DFT results

Calculations on CaAlSiO4F (space group C2/c) with r²SCAN yield a lattice thermal conductivity along a at 300 K by the Boltzmann equation in r2SCAN of 8.05 W/(m K), a lattice thermal conductivity along b at 300 K by the Boltzmann equation in r2SCAN of 7.07 W/(m K), a lattice thermal conductivity along c at 300 K by the Boltzmann equation in r2SCAN of 5.86 W/(m K), a free path beyond which half of the heat is carried at 300 K by the Boltzmann equation in r2SCAN of 17.0 nm, a mean lattice thermal conductivity with one isotope of each element at 300 K by the Boltzmann equation in r2SCAN of 7.41 W/(m K) and a share of the heat-carrying phonons' scattering that is by four-phonon collisions at 300 K by the Boltzmann equation in r2SCAN of 8.9 %. Calculations on sinhalite (MgAlO(BO<sub>3</sub>)) with HSE yield a calculated band gap of 6.5 eV. With r2SCAN+U, we obtain for Bi<sub>2</sub>CdMnO<sub>6</sub> (space group C2/c, #15) a calculated band gap of 1.2 eV. Calculations on CsLiBrCl (space group P4/nmm, #129) with r2SCAN+rVV10 yield a formation energy of -2.1 eV/atom. With G0W0@r2SCAN, we obtain for ordered chalcopyrite zinc tin phosphide an electrons' onset of fast impact ionisation by G0W0 of 5.14 eV, a calculated band gap by G0W0, as the ionisation rates use it of 1.72 eV, a holes' onset of fast impact ionisation by G0W0 of 4.6 eV and a lifetime of electrons 15 eV above the conduction bottom by G0W0 of 0.49 fs. In experiments on it, the band gap is 1.45 eV (chalcopyrite). With r²SCAN, we obtain for a (112)-oriented surface of ZnAlAsSe (space group Pmm2, #25) a surface energy of 0.6 J/m2. Calculations on Dy<sub>2</sub>Ni<sub>3</sub>Ga<sub>5</sub> (space group Ibam, #72) with r²SCAN (remark: 4f moments left out; the magnetic order is undecided) yield a net magnetic moment of 0.0 μB/atom. With a fit to the RPA's screening (on r2SCAN's bands), we obtain for AlGeTe (space group R-3m, #166) an inverse range of the screening of 1.14 Å⁻¹.